CaRhIn2 [Pnma] was studied in DFT (r2SCAN), where its net moment equals 0.00 μB/atom.